Computed values

We ran LAK with a full core hole on r2SCAN geometries on a hydroxyl's O at interstitial H (charge +1) in amorphous In-Ga-Zn oxide (In:Ga:Zn = 4:2:3) (remark: such values missed their lab check; a learned potential made the glass; some sites aren't minima in HSE06; some sites include a lasting rearrangement of the glass) and found that its O K-edge NEXAFS centroid shift scatter (1σ, N = 24 sites) is 0.23 eV, its O K-edge XAS center-of-mass shift vs. the same atom with no defect (avg. of the 6 sites with 2 O–In and 1 O–Zn bonds) is 1.02 eV and its centroid shift of the O K-edge X-ray absorption, same atom with versus without the defect, mean over 4 sites bonded to 3 In is 0.92 eV.
We ran r2SCAN+rVV10 on polar orthorhombic (Pca21) Hf0.75Zr0.25O2 with Ti on 6.25% of the cation sites (stress-free, one quasi-random Hf23Zr7Ti2O64 cell) and found that its CN_eff(Ti) is 6.0, its average length of bonds to Ti is 2.022 angstrom, its CN_eff(Hf) is 6.8, its average length of bonds to Hf is 2.130 angstrom, its CN_eff(Zr) is 6.8 and its average length of bonds to Zr is 2.141 angstrom.
We ran r2SCAN on the Ge_Ru defect in RuTi (Pm-3m) (remark: not checked against measurements) and found that its solution energy of Ge relative to bulk Ge and bulk Ru is 1.35 eV.
When one impact of a neutral 50 eV Ar atom on clean Si(100) (p(2×2), buckled dimers) (incident at 75° from the normal, on a line that passes 1.56 Å from Si at the top and 1.55 Å from Si 0.7 Å below the top, slab at 0 K) is calculated with r2SCAN (remark: not checked against measurements; one trajectory, not a mean; too near zero to tell its sign), the E_final − E_initial (relaxed slab + outgoing species at rest vs. untouched slab + free projectile) is 0.20 eV.